DFT results

DD-PBE0 + transition-state theory with r²SCAN prefactors gives interstitial H in amorphous Sn-Zn oxide (Sn:Zn = 1:2) (mean over samples) (remark: a learned potential made the glass; the activation energy is too high, to judge by measurements on In-Ga-Zn oxides) a log10 of the defect's diffusivity in cm²/s (at 100 °C, Fermi level at the conduction band minimum, with trapping at charge -1) of -18.8, a log10 of the defect's diffusivity in cm²/s (at 200 °C, Fermi level at the conduction band minimum, with trapping at charge -1) of -15.1, a log10 of the defect's diffusivity in cm²/s (at 300 °C, Fermi level at the conduction band minimum, with trapping at charge -1) of -12.7 and a log10 of the defect's diffusivity in cm²/s (at 400 °C, Fermi level at the conduction band minimum, with trapping at charge -1) of -11.0.

DD-PBE0 on HSE06 geometries gives Si on Hf's site next to a vacancy of O in HfSiO4 in I41/amd (charge +1, spin 1/2, about Cs symmetry, nucleus: Hf with 8 O at 2.10 to 2.28 Å, 3.65 Å from the atom with the most spin) (remark: this charge is never the stable one; the isotropic part lacks core polarization) an isotropic ¹⁷⁷Hf hyperfine coupling a of 29.8 MHz and an axial ¹⁷⁷Hf hyperfine coupling b (A∥ = a + 2b) of 2.24 MHz.

harmonic transition-state theory on r²SCAN+rVV10//rev-vdW-DF2 gives the elementary step Al(C₂H₅)₃* → Al(C₂H₅)₂* + C₂H₅* over the Al termination of Al₃Ta(110) in the presence of preadsorbed tantalum (17.9 atoms/nm²) (slab cell with a surface area of 1.4 nm²) (remark: the same calculation in rev-vdW-DF2 missed its lab check on clean surfaces' barriers; an adsorbed state may be short-lived; it may split as it lands; no saddle, as the path falls straight to the products; may be too fast, as any rise to the separated fragments isn't counted) a log10 of the forward rate constant in s⁻¹ (200 °C) of 13.0, a log10 of the forward rate constant in s⁻¹ (300 °C) of 13.1 and a log10 of the forward rate constant in s⁻¹ (400 °C) of 13.1.

r²SCAN gives BAs (F-43m) with a substitutional silicon concentration of 2.3×10²¹ cm⁻³ (6.25% of the boron sublattice) (periodically repeated neutral dopants, lattice constants fixed at the undoped r2SCAN values, no SOC) (remark: not checked against measurements) a dopant scattering potential for electrons (rms matrix element times cell volume, between states 1.31 Å⁻¹ apart and 0.22 eV from the band edge) of 27 eV Å³.

ωB97X-D3(BJ) predicts that the transition state for the gas-phase protolysis reaction SiH₂I₂ + HN(CH₃)₂ → SiHI₂N(CH₃)₂ + H₂ (S = 0 pathway) has a magnitude of the imaginary frequency of 1517 cm-1, a Si-H distance (additional bond between the two reactants) of 1.88 Å, a Si-H Mayer bond order (additional bond between the two reactants) of 0.20 and a total Hirshfeld charge on the first reactant's atoms of -0.17 e.

optB88-vdW on rev-vdW-DF2 geometries gives an ordered monolayer of the thiol C7H8S (R-SH → RS* + ½ H2, R = benzyl) on (110) face of bare molybdenum (molecular coverage 4.77 nm⁻², 2 per periodic cell) (remark: not checked against measurements) a reaction energy per molecule (from the uncoated surface and the gas, negative if favourable) of -2.87 eV.

PBEsol ΔSCF on r²SCAN+rVV10 geometries predicts that a Cl atom (in Cl5W; bonded to W; Cl-W 2.37 Å) of reacted WCl6 (split into Cl5W (on Co and Si) and Cl (on Si)) on clean Si-Co-Si trilayer-terminated CoSi₂(111) (0.91 nm⁻² coverage) (remark: not checked against measurements; other products may be lower; a charge-transfer final state, so the main line may lie higher) has a core-level Cl 2p3/2 binding-energy shift (relative to Cl bonded to W in gaseous WCl6, after adding the adsorbate-free surface's work function) of -3.05 eV.

PBEsol ΔSCF on r²SCAN+rVV10 geometries gives a C atom (in C6H18N3Sn; bonded to 3 H and N; C-N 1.48 Å; one of 2 alike) of reacted Sn(NMe2)4 (split into C6H18N3Sn (on In) and C2H6N (on P)) on bare InP(110) (coverage 0.68 per nm²) (remark: not checked against measurements; other products may be lower) a core-level C 1s binding-energy shift (relative to C bonded to 3 H and N in gaseous Sn(NMe2)4) of -0.69 eV.

PBEsol predicts that the band of the Hf-N stretch of N bonded to two C and Hf (mixed with the rock of CH3 bonded to N; one mode per cell) at the reacting site after the step Hf(NMe2)4 → Hf(NMe2)3* + NMe2* on bare GaN(101̄0) surface (1.0 nm² per periodic cell) (remark: not checked against measurements; the product may have lower forms; rough, from few k-points) has an infrared intensity (per cell, summed over both in-plane directions) of 9.3 km/mol.

DD-RSH-CAM gives the point defect Liᵢ in ScAl₇N₈ in Cm, No. 8 (atomically ordered alloy) (remark: a lower state may be missing; the carriers may be the host's own; this method missed its lab check) a transition level above valence band (+1/0) of 5.69 eV and a transition level below conduction band (+1/0) of 0.32 eV.

LAK on r²SCAN geometries predicts that an In atom (bonded to 4 O; 3.59 Å from the defect) at an O vacancy holding one H (charge +1; as H on metal; the missing O was bonded to 3 In; nearest metals In at 2.1 Å, In at 2.2 Å, In at 2.6 Å, Ga at 2.7 Å and Ga at 3.2 Å) in amorphous 2:1:3 indium-gallium-zinc oxide (remark: such values missed their lab check, which had only other elements; a learned potential made the glass) has a quadrupole coupling C_Q of ¹¹⁵In of -130 MHz.

r²SCAN predicts that a Zn atom (bonded to 4 O; 3.57 Å from the defect) (the lower in coupling of 2 such) at an O vacancy (charge 0; the missing O was bonded to 1 In and 3 Zn; nearest metals Zn at 1.7 Å, Zn at 1.7 Å, Zn at 1.7 Å, In at 2.5 Å and In at 3.4 Å) in amorphous In-Zn oxide (In:Zn = 1:5) (remark: such values missed their lab check; a learned potential made the glass) has a quadrupole coupling C_Q of ⁶⁷Zn of 15.9 MHz and a field-gradient asymmetry η of 0.67.

HSE06 gives diffusion of interstitial Ni in C-type yttrium oxide (path: the lowest for long-range travel, charge +2) (remark: not checked against measurements) a migration barrier of 1.30 eV and a migration volume (positive if pressure raises the barrier) of 3.8 Å³.

r²SCAN on r²SCAN+rVV10 geometries gives a vacuum-separated ZrO₂ (001) slab containing 6 cation planes and constructed from the non-centrosymmetric orthorhombic structure (space group Pca2_1) (ε_biaxial = -1.5%, 1 OH⁻(ads) on P+ and 1 H⁺(ads) on P− per cell of area 26 Å², polar axis ∥ [001]) (remark: not checked against measurements; rough, as the bare film leaves this phase) an energy change from the bare film (per pair of charges put on the faces, taking up H2O, negative if favorable) of -0.412 eV.

r²SCAN ΔSCF on r²SCAN+rVV10 geometries predicts that a C atom (in C12H14O3Y; bonded to H, O and 2 C) of the adsorbed product of the step O-Y(MeCp)2* + O3 → O-Y(MeCp)(MeCpO3)* (earlier: Y(MeCp)3 binds at O-H and loses MeCp as MeCpH) on silanol-terminated SiO₂ (α-cristobalite, (101) face) with 4.9 single ≡Si–OH sites per nm² (0.61 nm⁻² coverage) (remark: not checked against measurements; the product may have lower forms) has a core-level C 1s binding-energy shift (relative to C bonded to H, 2 C and Y in gaseous Y(MeCp)3, C-C 1.41 Å, C-Y 2.72 Å) of 2.35 eV, an initial-state part of the C 1s shift (relative to C bonded to H, 2 C and Y in gaseous Y(MeCp)3, C-C 1.41 Å, C-Y 2.72 Å) of 2.52 eV and a final-state (screening) part of the C 1s shift (relative to C bonded to H, 2 C and Y in gaseous Y(MeCp)3, C-C 1.41 Å, C-Y 2.72 Å) of -0.17 eV.

RPBE gives vacancy-mediated vanadium diffusion on the Nb sublattice in bcc niobium (path: the lowest for long-range travel) (remark: an unconfirmed saddle) a migration barrier of 0.83 eV.

r²SCAN gives interstitial F at the Si core of the basal 90° Shockley partial in SiC in P63mc (4H polytype, Burgers vector 1/3⟨1-100⟩, line along ⟨11-20⟩, glide plane (0001), core structure: glide set, with the double-period reconstruction, one defect per 12.3 Å of line) a distance from F to its nearest atom (at the core, charge +1) of 1.62 Å, a Löwdin charge of F (at the core, charge +1) of -0.40 e, a distance of its best site from the core's centre (charge +1) of 1.4 Å and an excess Voronoi volume of its best site in the clean core (charge +1) of 3.5 %.

r²SCAN on HSE06 geometries gives a nearest-neighbor Hᵢ–Hᵢ pair in α-quartz germanium dioxide in P3₁21, No. 152 (charge +1, spin 1/2, about C1 symmetry, nucleus: H with 1 O at 0.98 Å, part of the defect, 2.47 Å from the atom with the most spin) (remark: this charge is never the stable one) an isotropic ¹H hyperfine coupling a of -2.07 MHz, an axial ¹H hyperfine coupling b (A∥ = a + 2b) of 3.07 MHz and a net spin on the atom (in its Voronoi cell) of 0.003 electrons.

rev-vdW-DF2 gives an interstitial F atom beneath the W(100) surface (1.2 F/nm², most stable site at a depth of 2.15–4.3 Å) (remark: this method missed its lab check on pure metals) an absorption energy (F taken from gaseous HF minus ½ H2, negative if exothermic) of 5.39 eV and an energy relative to F on the surface of 7.15 eV.

HSE06 predicts that an O vacancy near the interface in HfO₂/SiO₂/Si(110) (0.5 Å into the amorphous SiO2 from interface 1, the upper (110) face of Si against SiO2, total charge 0, reaction: Si-Si + H2O → Si-OH + H-Si) (remark: one path at one site in one model; not checked against measurements) has an energy of the initial state relative to the neutral site alone and H2O in the gas of 0.08 eV and an energy of the final state relative to the neutral site alone and H2O in the gas of -0.55 eV.

rev-vdW-DF2 gives S diffusion along the coincidence interface of Ir(111) with two sheets of graphene (coincidence lattice of 13:16 surface meshes, azimuthal rotation 13.9°, graphene strained by -0.5% and -0.5%) (remark: the same calculation in r2SCAN missed its lab check; an idealized interface) a migration barrier of the S interstitial or interstitialcy (along [-101]) of 0.83 eV and a migration barrier of the S interstitial or interstitialcy (along [1-21]) of 0.83 eV.

r²SCAN ΔSCF on r²SCAN+rVV10 geometries predicts that a surface Ni atom (bonded to 6 Si, and to W of the adsorbate; 1.3 Å below the adsorbate-free surface's top heavy atom) beside intact adsorbed WCl5 on clean NiSi(010) surface (indexed in Pnma with b as the shortest axis) (0.89 nm⁻² coverage) (remark: its lab check passed, but had no case like this; the thin slab distorts; the surface is metastable, as it has a lower form; at best metastable, as a reacted form is lower) has a core-level Ni 2p3/2 binding-energy shift (relative to the substrate's own line) of -0.40 eV, an initial-state part of the Ni 2p3/2 shift (relative to the substrate's own line) of -0.30 eV and a final-state (screening) part of the Ni 2p3/2 shift (relative to the substrate's own line) of -0.10 eV.

DD-PBE0 on HSE06 geometries predicts that a nearest-neighbor Y(Ti)–F(O) pair in anatase (titanium dioxide) (charge +1, spin 1/2, about C2v symmetry, nucleus: O with 2 Ti at 2.13 to 2.14 Å and 1 Y at 2.33 Å, with the most spin) (remark: a lower, rearranged state exists) has an isotropic ¹⁷O hyperfine coupling a of -41.5 MHz, an axial ¹⁷O hyperfine coupling b (A∥ = a + 2b) of -126 MHz, a quadrupole coupling eQVzz/h of ¹⁷O of -14.1 MHz and a net spin on the atom (in its Voronoi cell) of 0.863 electrons.

rev-vdW-DF2 predicts that an ordered monolayer of the amine C6H7N (R-NH2 → RNH2*, R = phenyl) on uncoated θ-TaN(0001) whose outermost layer is Ta (remark: this kind of calculation missed its lab check; at one density or more, a ring has leant over, and binds through its carbons) has a packing density with the lowest energy per molecule (out of 3.36, 3.84 and 4.48) of 3.36 molecules/nm².

PBE0-D3(BJ)//ωB97X-D3(BJ) gives the gas-phase ion-pair formation e⁻ + WO(NMe2)2 → WO(NMe2)⁻ + NMe2⁺ (rearranged) + e⁻ (remark: not checked against measurements; a ground state's spin is unsure) a thermochemical threshold energy at 0 K of 8.90 eV.

r²SCAN+rVV10 on r²SCAN geometries gives the recoil ejection of SiHCl2 from the surface of hydrogen-terminated silicon (110) surface (one H per topmost atom) after uptake of 2.4 HCl per square nanometer (T = 0 K, supercell area 1.25 nm², outward normal recoil of the whole SiHCl₂ species, with its Si atom 1.19 Å deeper than the topmost atom and 1 Si–Si bond to the surface) (remark: the same calculation in r2SCAN missed its lab check on differences between elements' cohesive energies) a frozen-atom removal energy (to take neutral SiHCl2 far away with every atom frozen) of 3.24 eV.

B3LYP-D4/C-PCM predicts that the second transition state in the aqueous cleavage of the Si-C bond of SiF3-CH2CH2SiH3 (a cluster model of SiC or SiCO) by HF2⁻ (3 further explicit waters, etchant at 1 mol/L, associative path; at this point: Si-F forms and H transfer) has a Si-C distance (bond to the leaving group) of 1.890 Å, a magnitude of the imaginary frequency of 211 cm-1, a Si-F distance (forming bond) of 2.226 Å and an angle between the forming bond and the bond to the leaving group of 178 degrees.

ωB97M-V/C-PCM//B3LYP-D4 gives Si–Ge bond oxidation in Si(GeH₃)₂(OH)-GeH₃ (SiGe cluster model) by aqueous H₂SO₅ (3 extra waters included explicitly, relative to the preassociated etchant at 1 M, multistep oxidation path) (remark: this method missed its lab check; in ωB97M-V/SMD it lies below a neighboring minimum, so is no barrier from that side) a Gibbs energy of the first transition state relative to the separated reactants (Si-O forms and 2 H transfers, 25 °C) of 76.1 kJ/mol.

transition-state theory on r²SCAN+rVV10 with PBEsol's prefactor predicts that an isolated Co adatom on Cu(111) with 0.25 ML of Co substituted into the surface layer (remark: not checked against measurements; the saddle is unconfirmed; the added element's arrangement is assumed) has a rate per path of hopping in the easiest direction (25 °C) of 4.7e+09 s⁻¹, a rate per path of hopping in the easiest direction (100 °C) of 1.6e+10 s⁻¹ and a rate per path of hopping in the easiest direction (250 °C) of 6.5e+10 s⁻¹.

r²SCAN predicts that interstitial O near the SiO₂/Al₀.₂₅Ga₀.₇₅N interfaces on both polar faces (0.4 Å into the amorphous SiO2 from interface 2, the N face, (000-1), of Al0.25Ga0.75N against SiO2, bonded to 1 N + 1 Si at charge +1, bonded to 1 Al + 1 Ga + 1 Si at charge -2) (remark: one site in one model; not converged with the cell's size; the same calculation in HSE06 missed its lab check) has an effective correlation energy U (charge -1) of -0.57 eV.

r²SCAN ΔSCF predicts that a Zn atom (with a share of the trapped electrons; neighbours O at 2.08, 2.08, 2.08 and 2.30 Å; nearest metal Zn at 2.53 Å; 1.79 Å from the defect) at an O vacancy with one H 3.5 Å away (charge -1; as H on metal; the missing O was bonded to 3 In and 1 Zn; the metals nearest to the vacant site are Zn at 1.5 Å, Zn at 1.7 Å, Zn at 1.8 Å, Zn at 2.4 Å and Zn at 3.2 Å) in amorphous InGaZnO₄ (a-InGaZnO₄) (remark: not checked against measurements; a learned potential made the glass; metals trap two of the electrons, and in HSE06 such forms are almost never as stable as charge +1; includes a lasting rearrangement of the glass; without the cell's charged background, about 0.2 eV higher per unit of positive charge) has a core-level Zn 2p binding-energy shift (relative to its element's mean in the defect-free film) of -0.03 eV.

PBE0-D3(BJ)//ωB97X-D3(BJ) gives the gas-phase oxidative addition PtCl2(CO) + HBr → PtHBrCl2(CO) (remark: the same calculation in ωB97M-V missed its lab check on transition metals' reaction enthalpies) a reaction enthalpy at 298 K of -27.4 kJ/mol.